First-principles data

When a molybdenum(110) contact to bismuth oxychloride monolayer is calculated with r2SCAN+rVV10 (remark: the sheet didn't stay whole), the work of adhesion W_adh for rigid separation is 1.926 J m-2, the height of the monolayer above the substrate surface is 2.336 angstrom, the contact work function is 4.652 eV and the vacuum level shift on adding the 2D layer is -0.186 eV. When monolayer SnSe2 on TaC(100) is calculated with r2SCAN+rVV10 (remark: the sheet didn't stay whole), the work of adhesion W_adh for rigid separation is 1.313 J m-2, the height of the monolayer above the substrate surface is 2.697 angstrom, the contact work function is 3.684 eV and the vacuum level shift on adding the 2D layer is 1.374 eV. When monolayer WS2 on Re(10-10) is calculated with r2SCAN+rVV10, the work of adhesion W_adh for rigid separation is 1.490 J m-2, the height of the monolayer above the substrate surface is 2.313 angstrom, the contact work function is 4.802 eV and the vacuum level shift on adding the 2D layer is -0.269 eV. When an iridium(100) contact to gallium selenide monolayer is calculated with r2SCAN+rVV10, the work of adhesion W_adh for rigid separation is 1.188 J m-2, the height of the monolayer above the substrate surface is 2.327 angstrom, the contact work function is 5.744 eV and the vacuum level shift on adding the 2D layer is -1.346 eV. When monolayer h-BN on Y(0001) is calculated with r2SCAN+rVV10, the work of adhesion W_adh for rigid separation is 1.263 J m-2, the height of the monolayer above the substrate surface is 2.592 angstrom, the contact work function is 3.335 eV and the vacuum level shift on adding the 2D layer is -0.686 eV. We ran r2SCAN+rVV10 on a titanium carbide (100) contact to molybdenum diselenide monolayer and found that its work of adhesion W_adh for rigid separation is 0.446 J m-2, its height of the monolayer above the substrate surface is 3.212 angstrom, its contact work function is 4.632 eV and its vacuum level shift on adding the 2D layer is -0.063 eV. We ran r2SCAN+rVV10 on a titanium carbide (100) contact to antimonene monolayer and found that its work of adhesion W_adh for rigid separation is 0.574 J m-2, its height of the monolayer above the substrate surface is 2.807 angstrom, its contact work function is 4.631 eV and its vacuum level shift on adding the 2D layer is -0.329 eV. We ran r2SCAN+rVV10 on an iridium(100) contact to hafnium disulfide monolayer (remark: the sheet didn't stay whole) and found that its work of adhesion W_adh for rigid separation is 2.160 J m-2, its height of the monolayer above the substrate surface is 2.145 angstrom, its contact work function is 5.749 eV and its vacuum level shift on adding the 2D layer is -0.634 eV.